Calculated properties

crystal  symmetry  theory  formation energy [eV/atom]
triclinic C₂₈H₂₂Br₄O₄  P-1  r²SCAN+rVV10  -0.1
orthorhombic Mg₈AgZn₂  Immm  r²SCAN  -0.1
tetragonal ScTiGa₂  P4/mmm  r²SCAN  -0.6
hexagonal Hf₃Ni₂AuZn₃  P-62m  r²SCAN  -0.5
Ca3Au9Sn2  Immm  r²SCAN  -0.5
RbCrP2Se2S5  C2  r²SCAN+rVV10  -0.7
trigonal TlCaMoCl₆  P-31c  r²SCAN+U+rVV10  -1.7
monoclinic AgScSnTe₃  P2₁/m  r²SCAN+rVV10  -0.7